{"compound": "C2N2O", "space_group": "#64", "method": "r2SCAN+D4", "E_f [eV per atom]": 0.5}
{"compound": "Ti3SnPb2O9", "space_group": "#123", "method": "r2SCAN+rVV10", "remark": "doubtful: it includes the strain energy of another functional's geometry", "E_f [eV per atom]": -2.6}